Calculated properties

crystal, symmetry, functional, electron effective mass [m₀], experiment
Pb2ZrTiO6, I4mm, r2SCAN, 1.05, -
TlSbS₂, C2/c, PBE, 0.69, -
zinc-blende InP, F-43m, r2SCAN+rVV10, 0.09, "electron mass 0.077 m_e (zincblende, 300 K)"
Na₂MgSnS₄, P2/m, r2SCAN, 0.42, -
CaCN₂, R-3m, r2SCAN, 0.61, -
tsumgallite (GaO(OH)), -, r2SCAN, 0.35, -
CaHI, P4/nmm, "r2SCAN+rVV10, without spin-orbit coupling", 0.53, -
InSn₂Cl₅, I4/mcm, r2SCAN, 0.65, -
Sr₃GeS₄, R3m, r2SCAN, 0.32, -
InSnSeCl, Pmn2₁, r2SCAN, 0.22, -
defect chalcopyrite CdIn₂Te₄, -, r2SCAN+rVV10, 0.14, "electron mass 0.15 m_e (approximate, thermoelectric power)"
Li2GeTeO6, R3, r2SCAN, 0.55, -
GaGe₂As, R3m, r2SCAN+D4, 0.18, -
K2NiF4-type Ca2GeO4, I4/mmm, r2SCAN, 0.45, -
Sr₂HfSnO₆, R-3, r2SCAN, 0.41, -
CdI₂, Pmma, r2SCAN, 0.52, -
AgCuI₂, P-4m2, r2SCAN+D4, 0.21, -
RbScO₂, R-3m, r2SCAN, 0.64, -
BaAl₂Te₄, P4/nbm, r2SCAN+rVV10, 0.33, -
Bi2CdS4, C2/m, r2SCAN+D4, 0.32, -
ZnTiN₂, I-42d, r2SCAN, 0.75, -
PoO₂, P-3m1, r2SCAN+D4, 0.93, -
AgAuI₂Cl₂, C2/c, r2SCAN+D4, 1.26, -
Ra₂CuScO₄, P4/mmm, r2SCAN, 1.94, -
Sc₃Ga₅O₁₂, Pc, r2SCAN, 0.41, -
ordered W₀.₅Mo₀.₅Te₂, P-6m2, r2SCAN, 0.59, -
Rb₂HfBr₆, P6₃mc, r2SCAN+rVV10, 2.90, -
Ag₂Cd₅In₄Se₁₂, I-4, r2SCAN+rVV10, 0.11, -
AcAlO₃, Pm-3m, r2SCAN, 0.45, -
MnSbS₂Br, C2/m, r2SCAN+rVV10, 0.52, -
ZnCN₂, R-3m, r2SCAN, 0.66, -
NaCuHfSe₂S, Cmcm, r2SCAN, 0.53, -